Simulation summary

Cd2AsI [I-42d] | r²SCAN+rVV10 | mass per unit volume 5.32 g/cc | energy relative to competing phases 21 meV per atom | cohesive energy of the solid 2.14 eV per atom
Cu3MgV4O14 [P1] | Boltzmann equation in r²SCAN+U (remark: without scattering by spins) | lattice thermal conductivity along the least conductive direction at 300 K (BTE, r2SCAN+U) 1.00 W/(m K) | average κ_lat (r2SCAN+U, 300 K, grain size 50 nm) 1.3 W/(m K)
Ta2SbO6F [Imma] | HSE06 with spin-orbit coupling where it matters, over all directions | CBM effective mass 0.63 m0
AgZn2GaS4 [I-42m] | HSEsol | calculated band gap Eg 2.7 eV
RaNiO2 [Cmcm] | r²SCAN+U | formation enthalpy -1.9 eV per atom
wurtzite-stannite Cu2CdGeS4 | r2SCAN | optical dielectric constant 7.85 | wavenumber of the lowest optical phonon at the Γ point 49 1/cm | top of the phonon spectrum at Γ with the LO–TO correction applied 395 1/cm | average polar-mode frequency ⟨ω⟩ 148 1/cm
Ni3(AsO4)2 [Cmce], temperature: 300 | Boltzmann equation in the hybrid HSE06 | avg. phonon linewidth/frequency (300 K, BTE, HSE06) 1.40 % | wave-like tunneling fraction of κL at 300 K from the Boltzmann transport equation with HSE06 3.00 %
wurtzite-stannite Cu2ZnSiSe4 | HSE06 | calculated band gap Eg 1.7 eV [measured: band gap 2.2 eV (wurtz-stannite, indirect, E parallel to c, extrapolated to 0 K)]
Er3Ni3Cu [Cmcm] | phonons alone in r²SCAN, at 300 K | electron MFP at 300 K 4.45 nm
Ba6BiP3 [P21/m], (10-3) face | r²SCAN+rVV10 | work function 2.1 eV
SrPdIn2 [Cmcm] | G0W0 from r²SCAN | inelastic lifetime τ of 2 eV electrons in the G0W0 approximation 9.2 fs | inelastic mean free path (IMFP) of 2 eV electrons from G₀W₀ 4.3 nm | inelastic mean free path (IMFP) of 5 eV electrons from G₀W₀ 0.9 nm | G0W0 quasiparticle lifetime of holes 2 eV below the Fermi level 6.9 fs | hole λ_inel (2 eV, G₀W₀) 3.0 nm
Ti3C2P [P63/mmc] | r²SCAN with the coupling to phonons | linear specific heat coefficient γel (r2SCAN, incl. any SOC correction) 7.39 mJ/(mol K²)